DFT results

Q: What does r²SCAN+rVV10 give for Li/Y co-doped zinc-blende ZnO (4.17% Li and 4.17% Y, as fractions of cation sites) (zero external stress, random alloy modelled by one Zn44Li2Y2O48 SQS) (remark: not checked against measurements)?
A: The cell length a is 4.559 angstrom.

Q: What does r²SCAN give for (Si, C)-codoped Al0.75Sc0.25N in the layered hexagonal structure (buckling fixed at zero, 4.17% cation and 4.17% anion substitution, respectively) (zero external stress, random alloy modelled by one Al34Sc12Si2C2N46 SQS) (remark: not checked against measurements)?
A: The cell length a is 3.391 angstrom and the c-axis lattice constant is 4.276 angstrom.

Task: estimate the GGA-PBEsol result for magnesium and germanium co-doped GaN, rocksalt phase, at 12.5% and 12.5% of the cation sites, respectively (zero external stress, random alloy modelled by one Ga36Mg6Ge6N48 SQS) (remark: not checked against measurements).
Answer: cell length a 4.229 angstrom

Task: estimate the r²SCAN result for (Na, In) co-doped layered hexagonal ZnO with 8.33% Na and 8.33% In on the cation sites, layers held flat (zero external stress, random alloy modelled by one Zn40Na4In4O48 SQS) (remark: not checked against measurements).
Answer: cell length a 3.479 angstrom and c-axis lattice constant 4.489 angstrom

Q: What does DFT-LDA give for Zn/Ti co-doped zinc-blende Al0.75Sc0.25N (8.33% Zn and 8.33% Ti, as fractions of cation sites) (zero external stress, random alloy modelled by one Al28Sc12Ti4Zn4N48 SQS) (remark: not checked against measurements)?
A: The cell length a is 4.488 angstrom.

Q: What does DFT-LDA give for rutile-type TiO2 with 2 substitutional In on the Ti sublattice and 1 vacancy on the O sublattice per 24-formula-unit cell (most stable configuration found, cell and ions fully relaxed, P1 symmetry, ideal rutile axes (a ≤ b)) (remark: not checked against measurements; the rutile cell can't hold a distortion that may lower it)?
A: The a-axis length is 4.578 angstrom, the b lattice parameter is 4.578 angstrom, the c lattice parameter is 2.960 angstrom, the cell volume divided by the number of formula units is 31.01 Å^3 and the largest absolute difference between a cell angle and 90° is 1.0 deg.

Task: estimate the HSE result for polar orthorhombic Hf0.5Zr0.5O2 (space group Pca2_1) with 6.25% of the cations replaced by Sc and 3.12% of the anions replaced by Cl (zero external stress, random alloy modelled by one Hf15Zr15Sc2O62Cl2 SQS) (remark: not checked against measurements).
Answer: cell length a 5.285 angstrom, unit-cell parameter b 5.073 angstrom and c-axis lattice constant 5.100 angstrom

Q: What does r²SCAN+rVV10 give for polar o-phase HfO2 (Pca2_1) doped with Sr on 3.12% of cation sites, with 1.56% of the O sites vacant for charge compensation and a further 1.56% vacant uncompensated (zero external stress, random alloy modelled by one Hf31SrO62 SQS) (remark: not checked against measurements)?
A: The cell length a is 5.239 angstrom, the unit-cell parameter b is 5.018 angstrom and the c-axis lattice constant is 5.060 angstrom.

Q: What does r²SCAN+rVV10 give for indium and yttrium co-doped AlN, rocksalt phase, at 4.17% and 4.17% of the cation sites, respectively (zero external stress, random alloy modelled by one Al44In2Y2N48 SQS) (remark: not checked against measurements)?
A: The cell length a is 4.116 angstrom.

Task: estimate the optB88-vdW result for hexagonal WSe2 (space group P6_3/mmc, hexagonal) (2H).
Answer: cell length a 3.328 angstrom and c lattice constant 13.314 angstrom

Task: estimate the r²SCAN+rVV10 result for lithium and zirconium co-doped GaN, rocksalt phase, at 8.33% and 16.7% of the cation sites, respectively (zero external stress, random alloy modelled by one Ga36Zr8Li4N48 SQS) (remark: not checked against measurements).
Answer: cell length a 4.307 angstrom

Q: What does GGA-PBEsol give for the polar Pca2₁ phase of ZrO2 with 12.5 cat.% La and 6.25 cat.% W (zero external stress, random alloy modelled by one Zr26La4W2O64 SQS) (remark: not checked against measurements)?
A: The cell length a is 5.330 angstrom, the unit-cell parameter b is 5.129 angstrom and the c-axis lattice constant is 5.145 angstrom.

Q: What does GGA-PBEsol give for layered hexagonal phase of AlN with an yttrium cation fraction of 33.3%, constrained to stay flat (pinned to the wurtzite polymorph's (0001) surface mesh, biaxial in-plane strain of +1%, cation disorder from a single Al32Y16N48 SQS) (remark: not checked against measurements)?
A: The cell length a is 3.384 angstrom and the c-axis lattice constant is 4.748 angstrom.

Q: What does DFT-LDA give for (Mg, Si) co-doped layered hexagonal AlN with 16.7% Mg and 16.7% Si on the cation sites, layers held flat (pinned to the wurtzite polymorph's (0001) surface mesh, biaxial in-plane strain of +1%, cation disorder from a single Al32Mg8Si8N48 SQS) (remark: not checked against measurements)?
A: The cell length a is 3.131 angstrom and the c-axis lattice constant is 4.319 angstrom.

Q: What does GGA-PBEsol give for RP-phase Ba5Hf4O13 (I4/mmm symmetry, relaxed to zero stress, a ≤ b along the ideal RP parent axes) (remark: its symmetry isn't settled)?
A: The a-axis length is 4.158 angstrom, the b lattice parameter is 4.158 angstrom, the c lattice parameter is 38.257 angstrom and the cell volume divided by the number of formula units is 330.72 Å^3.

Q: What does GGA-PBEsol give for (Be, O)-codoped Al0.75Sc0.25N in the layered hexagonal structure (buckling fixed at zero, 8.33% cation and 8.33% anion substitution, respectively) (zero external stress, random alloy modelled by one Al32Sc12Be4N44O4 SQS) (remark: not checked against measurements)?
A: The cell length a is 3.358 angstrom and the c-axis lattice constant is 4.288 angstrom.